Calculated properties

Task: estimate the harmonic transition-state theory on optB88-vdW//rev-vdW-DF2 result for the elementary step W(CO)2* + * → W(CO)* + CO* on W(110) (remark: the same calculation in rev-vdW-DF2 missed its lab check on barriers).
Answer: log10 of the forward rate constant in s⁻¹ at 200 °C 1.7, log10 of the forward rate constant in s⁻¹ at 300 °C 3.7, log10 of the forward rate constant in s⁻¹ at 400 °C 5.2 and log10 of the site-normalized backward rate constant in s⁻¹ at unit coverages, 300 °C 10.2

Q: What does r²SCAN+rVV10 on rescaled rev-vdW-DF2 geometries give for one Br atom replacing one Al atom 1.1 Å under the Al-terminated (110) face of Al3Ti (Br moves off-site on relaxation) (remark: the same calculation in rev-vdW-DF2 missed its lab check on pure metals)?
A: The ΔE for host + HBr(g) → host with Br replacing one Al + ½ H2(g) + Al(s) is 0.70 eV and the seg. energy (ref. like site at depth 4.0 Å, negative favors this site) is -1.32 eV.

Q: What does PW6B95-D3(BJ)//ωB97X-D3(BJ) give for the gas-phase ligand exchange Rh(acac)3 + AlH3 → RhH(acac)2 + AlH2(acac) (acac: acetylacetonate) (remark: not checked against measurements)?
A: The ΔH of reaction at 298 K is -202.5 kJ/mol.

Task: estimate the ωB97M-V//ωB97X-D3(BJ) result for gaseous NiCl2(py)⁺ (cation of: dichloro(pyridine)nickel) (remark: a ground state's spin is unsure; spin-contaminated).
Answer: ground-state multiplicity 2

Task: estimate the HSE06 result for BaGa2H2 (P-3m1) (geometry optimized at the r²SCAN level) (remark: its Fermi surface is small, so slight doping could change this greatly).
Answer: specific Sharvin conductance, (0001) plane 0.0243 ×10¹⁵ S/m², specific Sharvin conductance, (10-10) plane 0.0306 ×10¹⁵ S/m², specific Sharvin conductance, (11-20) plane 0.0303 ×10¹⁵ S/m² and specific Sharvin conductance, (10-11) plane 0.0281 ×10¹⁵ S/m²

Task: estimate the r2SCAN result for an extra Cu atom in fluorosilicate glass (SiOF) with 7% F (charge -1, mean over cells' lowest sites) (remark: the glass is a bond-switching model).
Answer: Bader partial charge of copper 0.18 e and spin moment of the whole cell (N↑ − N↓) 0 μ_B

Q: What does r²SCAN + Boltzmann transport with a constant relaxation time give for YBi2Cu2O4Se2 (I4/mmm) (r2SCAN structure) (remark: this method missed its lab check on Hall coefficients for a constant mean free path; so anisotropic that a polycrystal's value can lie far from the mean; numerically unsure, as it hardly conducts in one direction)?
A: The ordinary Hall coefficient R0 at 295 K in a weak field parallel to a (negative for electron-like carriers) is -7.26 ×10⁻¹⁰ m³/C, the low-field ordinary RH (295 K, H ∥ c) is 9.45 ×10⁻¹⁰ m³/C and the direction-averaged initial slope dρ_H/dB of the ordinary Hall resistivity at 295 K (negative if electron-like) is -1.69 ×10⁻¹⁰ m³/C.

Q: What does HSE06 ΔSCF on r²SCAN+rVV10 geometries give for an Al atom (bonded to 3 O) of gaseous triethoxoaluminium (Al(OEt)3) (isolated molecular species) (remark: its lab check passed, but lacked some of these elements; its calibration, in a metal, may not carry over)?
A: The Al 2p3/2 CEBE (vs. vacuum, calibrated to one measured line) is 80.05 eV.

Task: estimate the transition-state theory on optB88-vdW//r²SCAN+rVV10 (no better than guessing on published processes) result for the initial uptake of HfCl4 after the inhibitor 1,3-dimethylimidazol-2-ylidene (100 Pa; a layer with a one-molecule gap in each cell wherever it stays, which leaves SiO2 with none) on clean Cu(111) compared with amorphous SiO2 with an OH density of 4.1 nm⁻² (P_prec = 10 Pa) (remark: r2SCAN+rVV10 missed its lab check on sticking probabilities; first steps on ideal surfaces, not a film's selectivity; one patch of a glass that a learned potential made; the limits are for a further step that takes 1 s or no time; the slab has a lower form; this approach missed its lab check on selectivity; uptake on Cu(111) is rough; uptake on SiO2 may be too high).
Answer: lower limit of the common logarithm of the Cu(111)-to-SiO2 uptake-rate ratio at 250 °C -8.8, lower limit of the common logarithm of the Cu(111)-to-SiO2 uptake-rate ratio at 350 °C -9.9, upper estimate of log10 of the uptake rate on Cu(111) relative to SiO2 at 250 °C -0.6 and upper estimate of log10 of the uptake rate on Cu(111) relative to SiO2 at 350 °C -1.0

Q: What does r²SCAN+rVV10 give for AlMe2Cl adsorbed on bare bixbyite In2O3(111) (adsorbed without dissociation, 0.56/nm²)?
A: The q_ads (Bader, net) is 0.10 e and the vacuum level shift upon adsorption is 0.24 eV.

Q: What does r²SCAN + T-matrix and Boltzmann transport give for substitutional As on the Al site (As_Al) in cubic aluminum monophosphide (uncharged defects, concentration 1×10^20 cm^-3) (remark: this method missed its lab check)?
A: The phonon thermal conductivity at 300 K with the defect's mass mismatch but unchanged force constants is 61.0 W/m-K and the κ_lat at 300 K with the defect modeled as a pure force-constant perturbation is 44.7 W/m-K.

Q: What does LAK give for La3Ni3Zn (Cmcm) (r2SCAN-optimized geometry with lattice parameters a < b < c)?
A: The average Fermi velocity is 3.16 ×10⁵ m/s.

Task: estimate the LAK on r²SCAN geometries result for silicon-doped GaAs (F-43m) with a dopant concentration of 8.1×10²⁰ atoms/cm³ (3.7% of the gallium replaced) (periodic neutral impurities, r2SCAN lattice of the undoped host, spin-orbit coupling neglected) (remark: not checked against measurements).
Answer: L-valley energy relative to the conduction band minimum in the undoped host 0.272 eV and Δ(EL − Ec) of the L conduction valley on doping 0.033 eV

Q: What does scalar-relativistic r²SCAN give for a neutral Br atom interacting with a neutral Zr atom in vacuum (pair potential normalized to the Coulomb repulsion of the bare nuclei, lowest electronic state obtained) (remark: not checked against measurements)?
A: The Coulomb screening factor for atoms 0.3 Å apart is 0.132, the Coulomb screening factor for atoms 0.35 Å apart is 0.103, the Coulomb screening factor for atoms 0.4 Å apart is 0.0818, the Coulomb screening factor for atoms 0.45 Å apart is 0.0667, the Coulomb screening factor for atoms 0.5 Å apart is 0.0545 and the Coulomb screening factor for atoms 0.6 Å apart is 0.0348.

Q: What does B2GP-PLYP-D3(BJ)//ωB97X-D3(BJ) give for gaseous MoCp(OMe)2⁺ (singlet, cation of: (cyclopentadienyl)dimethoxomolybdenum)?
A: The electronic energy of the triplet state with respect to the singlet state is 0.40 eV.

Task: estimate the rev-vdW-DF2 result for the decomposition of surface-bound CH3CH(CH3)OH to surface-bound CH3CH(CH3)O and hydrogen adatom on Ir(111).
Answer: transition-state O–H bond length for the bond being broken 1.46 Å, rigid-slab imaginary frequency at the first-order saddle point, given as a positive number 874 1/cm, net QTAIM charge on the adsorbate in the transition state -0.14 e and E_ZPE(TS) − E_ZPE(IS) -0.23 eV